With r2SCAN+rVV10, we obtain for H₂O₂ adsorbed on a bare GaN(10-10) slab (coverage 1.01 × 10¹⁴ cm⁻², molecular state) (remark: at best metastable, as a reacted form is lower in r2SCAN+rVV10) an E_def(surface) of 0.11 eV, a deformation energy of the adsorbate of 0.21 eV, an interaction energy of the deformed adsorbate and surface of -1.76 eV, an Ec^nl contribution to E_ads of -0.17 eV, a ΔZPE_ads of 0.04 eV and an ω_max of the adsorbate (harmonic) of 3729 cm^-1.